DFT results

Q: What does LDA give for Y6WS12 in R-3?
A: The theoretical energy gap is 0.6 eV.

Q: What does GW (G₀W₀@HSE06) give for orthorhombic Ga4BSbAs4 in #44?
A: The theoretical energy gap is 0.9 eV.

Q: What does PBEsol+DMFT give for tetragonal intermetallic LaCoSn6 in #123 (pressurized to 0.5 GPa)?
A: The theoretical energy gap is 0.0 eV.

Q: What does PBEsol give for tetragonal intermetallic RhCoAl2 in #123 (P4/mmm-ordered, unlike-pair fraction 67%)?
A: The theoretical energy gap is 0.0 eV.

Q: What does PBEsol give for monoclinic SiGe5N8 in #6 (+1.8% shear, axes [001] and [010])?
A: The theoretical energy gap is 2.4 eV.

Q: What does B1WC give for trigonal tin zinc selenide (SnZnSe2) in #156?
A: The theoretical energy gap is 1.0 eV.

Task: estimate the GLLB-SC result for CaBi2ZrO6 in R3 (at 8 GPa).
Answer: theoretical energy gap 5.3 eV

Task: estimate the HSE03 result for triclinic Al3Sc2SiGe in #2.
Answer: theoretical energy gap 0.0 eV

Task: estimate the r2SCAN result for tetragonal intermetallic CrNi2Al3 in #123 ((001) biaxial strain, ε = +1%) (remark: not the ground state).
Answer: theoretical energy gap 0.0 eV

Task: estimate the PBEsol result for orthorhombic intermetallic Pt3Ag5 in #65 (+6.75% shear, axes [100] and [010]).
Answer: theoretical energy gap 0.0 eV

Q: What does TPSSh give for MgZn5S3Te3 in P3m1?
A: The theoretical energy gap is 1.0 eV.

Task: estimate the PBEsol result for KH3NBr in P21.
Answer: theoretical energy gap 4.2 eV